[DFT-HSE06] Li₃SbS₄ [I4/mmm, no. 139], pressurized to 4.5 GPa (remark: doubtful: the average over energy may be far from the value at the Fermi level itself, and can even change the other way): density of electronic states g(E) within roughly 0.2 eV on either side of the Fermi level = 0.230 states/eV per atom
[OFR2] PbTa₈ [I4/mmm, no. 139]: density of electronic states g(E) within roughly 0.2 eV on either side of the Fermi level = 1.003 states/eV per atom
[HISS] Cu₇Au₃ [C2/m, no. 12]: density of electronic states g(E) within roughly 0.2 eV on either side of the Fermi level = 0.209 states/eV per atom
[WC] InNi₂PdSb [P3m1, no. 156], +3% biaxial strain parallel to (0001): density of electronic states g(E) within roughly 0.2 eV on either side of the Fermi level = 0.564 states/eV per atom
[DFT-PBEsol] Cu₅Ir₂ [R3̄m, no. 166], cell parameters taken from Co₂Cu₅: density of electronic states g(E) within roughly 0.2 eV on either side of the Fermi level = 0.475 states/eV per atom
[DFT-r2SCAN] RuTaGe [P6̄m2, no. 187]: density of electronic states g(E) within roughly 0.2 eV on either side of the Fermi level = 0.461 states/eV per atom, average electron speed at the Fermi level = 6.286 10⁵ m/s, Voigt–Reuss–Hill shear modulus = 92.41 GPa, E_VRH = 245.3 GPa, stiffness matrix element C11 = 415.2 GPa, stiffness matrix element C12 = 236.2 GPa
[DFT-PBEsol] GaInHf₄ [Cmmm, no. 65], +2.4% [010] uniaxial strain, lateral dimensions fixed: density of electronic states g(E) within roughly 0.2 eV on either side of the Fermi level = 0.424 states/eV per atom, strain energy per atom = 4.530 meV/atom, uniaxial stress σ (positive in tension) = 2.978 GPa
[DFT-PBEsol] Ni₃PtGe₄ [Pm, no. 6], +3% axial strain in the [010] direction: density of electronic states g(E) within roughly 0.2 eV on either side of the Fermi level = 0.321 states/eV per atom, strain energy per atom = 4.106 meV/atom, uniaxial stress σ (positive in tension) = 3.067 GPa